First-principles data

According to HSE06, Li2HgO2 (I4/mmm) has a net magnetization of 0.00 μB/atom.
At the r2SCAN level, MgZr5Ru6 (P-3m1) shows a net magnetization of 0.00 μB/atom.
According to r2SCAN, TiNi2B4 (Immm) has a net magnetization of 0.00 μB/atom.
According to r²SCAN+rVV10, ordered CdTe0.2S0.8 (I-4m2) has a net magnetization of 0.00 μB/atom.
According to r2SCAN, SrPd5As3 (Cmcm) has a net magnetization of 0.00 μB/atom.
At the HSE06 level, ordered Mg0.75Hg0.25O (Pmn2_1) shows a net magnetization of 0.00 μB/atom.
At the r2SCAN level, Ca3MnN3 (Cmcm) shows a net magnetization of 0.00 μB/atom.
At the r2SCAN level, In2ZrSe3 (P2_1/m) shows a net magnetization of 0.00 μB/atom.